When a (100) slab of Fe4Pd4Ni5 (~9 Å thick, indexed on the ordered crystal's axes, outermost Fe replaced by Mn) is calculated with PBEsol, the average nearest-neighbour interatomic distance is 2.449 Å, the thickness between the outermost atoms is 8.689 Å and the distance from a substituent to the closest unsubstituted atom of the slab is 2.460 Å. When Cu3AgGa4O8 in R-3m, #166 is calculated with r²SCAN, the effective mass of electrons is 0.46 mₑ. When KSnH in Ama2 is calculated with SCAN, the orientationally averaged effective hole mass (harmonic average) is 0.433 mₑ. We ran HSE06 on a Sn_Ge^{×} center (next to 1 Si and 3 Sn) in Si2GeSn in P3m1, #156 (pure-element reservoirs, 36-atom supercell) and found that its formation energy E_f is 0.62 eV. When cadmium monoxide in Fm-3m, #225 is calculated with MS0, the mean density of states in a window of roughly ±0.4 eV centred on EF is 0.247 states/eV per atom. When the (10-10) surface of Fe7GaAl4 in P-3m1, #164 (d_slab = 10.5 Å) is calculated with HISS, the net magnetic moment μ is 1.57 μB per atom. We ran PBEsol+SOC on a Mo_Pt center in pyrite platinum dinitride (on 1 of 16 sublattice sites) (remark: doubtful: the moment doesn't fit the electron count, so bands are partly filled on this k-mesh) and found that its total spin magnetic moment of the cell is 2.387 μ_B, its max. atomic spin moment ms is 1.892 μ_B and its largest orbital moment magnitude on any atom is 0.042 μ_B. We ran PBEsol on BaIrGa2 in P63/mmc, #194 and found that its lowest optical-branch frequency at the BZ center (negative for an imaginary mode) is 41.06 1/cm. When a Ga_In^{×} center (next to 1 In and 3 S) in InGaSTe in Pm, #6 (32-atom simulation cell) is calculated with HSE06, the computed maximum gap around the Fermi energy is 1.470 eV and the computed E_LUMO − E_HOMO is 1.470 eV. When Pt substituting for Al in 2H-CuAlO2 in P63/mmc (12.5% Pt) is calculated with HSE06, the computed maximum gap around the Fermi energy is 2.257 eV and the computed E_LUMO − E_HOMO is 0.000 eV. We ran r²SCAN on Re substituting for Ti in TiRh3 in Pm-3m (1 in 8) and found that its energy of substitution is 1.70 eV. When W substituting for Mo in TaMoSi2C4 in P3m1 (1 in 4) is calculated with PBEsol, the mean density of states in a window of roughly ±0.4 eV centred on EF is 0.344 states/eV per atom. When CoNi5In2 in I4/mmm, #139 is calculated with PBEsol, the volume is 12.5 Å^3/atom. When a (10-10) slab of TiCu2 (about 7 Å thick, with silver in place of the outermost copper) is calculated with MS1, the work function φ is 4.53 eV. We ran mBEEF on an Y_i^{×} center in Y8InSn5 in I-4, #82 (28-atom simulation cell) (remark: doubtful: the average over energy may be far from the value at the Fermi level itself, and can even change the other way) and found that its mean density of states in a window of roughly ±0.4 eV centred on EF is 0.543 states/eV per atom. When Ba4S3O in P-43m, #215 is calculated with DD-r²SCANH, the computed band gap is 4.28 eV. We ran HISS on the (001) surface of scheelite lithium yttrium tetrafluoride (d_slab = 10.7 Å) and found that its EA is 1.19 eV. We ran PBEsol on Ru substituting for Ir in VIr3 in Pm-3m (1 in 24) and found that its energy of substitution is 0.36 eV. When a V_Sn^{×} center (site 2 of 2) in Pt12GaSn3 in P4/mmm, #123 (pure-element reservoirs, 32-atom supercell) is calculated with PET-OMat-S (machine-learned potential), the formation energy E_f is 2.41 eV. We ran HSE06 on the (110) surface of HfTiAuCu in P4mm, #99 (d_slab = 11.6 Å) and found that its work function φ is 4.47 eV. When a Ga_In center in Pt9ZnIn2 in P4/mmm, #123 (on 1 of 4 sublattice sites) is calculated with r²SCAN+SOC, the mean density of states in a window of roughly ±0.4 eV centred on EF is 0.693 states/eV per atom. We ran HSEsol on the (010) surface of Y4N2Te3 in C2/m, #12 (d_slab = 4.0 Å) and found that its ionisation energy is 6.13 eV. When the (001) surface of β-plumbic oxide in P42/mnm, #136 (d_slab = 6.8 Å) is calculated with PBEsol (remark: doubtful: the gap is so narrow that the bands may be crossed or inverted), the computed band gap is 0.09 eV. Experimentally, bulk PbO2 (β, P42/mnm) has an optical gap of 1.7 eV. When Lu3Sc3In2O in Fmm2, #42 is calculated with r²SCAN, the volume is 21.6 Å^3/atom. When CaScCu2Ga2 in P-3m1, #164 is calculated with r²SCAN+D3(BJ)-ATM, the volume is 18.2 Å^3/atom. We ran HSE06 on CoRu5Ni6Cu3 in P31m and found that its net magnetic moment μ is 0.40 μB per atom. When Ag2BiO3 in Pnn2 is calculated with HSEsol, the computed E_LUMO − E_HOMO is 1.833 eV. We ran HSE12s on the (110) surface of MgIrRhAl in F-43m, #216 (d_slab = 6.4 Å) and found that its work function φ is 4.46 eV. We ran LDA on a P_O center (site 2 of 2) in germanium(IV) oxide in I-4, #82 (on 1 of 24 sublattice sites) (remark: doubtful: it includes the strain energy of another functional's geometry) and found that its energy of substitution is 4.35 eV. We ran TASK on a sheet of H2P2ZrO6 in P-3 (1 layer) and found that its computed band gap is 6.21 eV. We ran PBEsol on the (10-10) surface of Cu2FeAlO4 in P-3m1, #164 (d_slab = 12.2 Å) (remark: doubtful: the run may have ended in a false, metastable or unconverged electronic or spin state) and found that its work function φ is 4.58 eV. When a Ge_Al center (next to 6 Rh and 2 Ru) in RuRh5Al6 in Immm, #71 (on 1 of 12 sublattice sites) is calculated with r²SCAN+SOC (remark: doubtful), the mean density of states in a window of roughly ±0.4 eV centred on EF is 0.248 states/eV per atom.